First-principles data

LDA predicts that GaLu<sub>2</sub>O<sub>6</sub>Sc (P-6m2) (+4.5% shear strain between [11-20] and [1-100]) has a hole mass (harmonic mean over directions) of 1.417 m_e, an energy relative to the unstrained cell of 5.283 meV/atom and a shear stress of 3.095 GPa.
GGA-PBE predicts that Ta3NbO10 (Pm) (+1.5% uniaxial strain along [001]) has a longest distance from O to its first shell of neighbours of 2.226 Å and a mean transverse strain of -0.435 %.
GFN1-xTB (tight binding) gives Si-XII a bulk modulus of 72 GPa. In the lab, it shows a bulk modulus of 108 GPa (Si-XII (r8), pressure derivative fixed at 5, compression).
r²SCAN predicts that FeLiO<sub>4</sub>P (I-4) has a largest spin moment on one atom of 3.571 μB. In the lab, FeLiO4P (olivine, Pnma) shows an ordered moment of 3.8 μB (for Fe, neutron diffraction).
SevenNet-l3i5 (machine-learned potential) gives Br<sub>6</sub>Cs<sub>2</sub>GeSn (P4/m) (+0.8% biaxial strain in the (100) plane) a volume of 38.3 Å³/atom.
HSE predicts that a sheet of GeSSe (+2.4% uniaxial strain in its plane, at right angles to a shortest lattice vector) (remark: doubtful: the result may owe much to the strain of another method's geometry) has an ionization energy of 6.03 eV.
PET-OMat-S (machine-learned potential) predicts that Cd<sub>3</sub>S<sub>2</sub>Se<sub>2</sub>Zn (R3m) (+1.5% biaxial strain in the (11-20) plane) has a volume of 26.9 Å³/atom.
HSE gives HO<sub>2</sub>Sc (Cmc2<sub>1</sub>) a calculated smallest direct gap of 6.228 eV.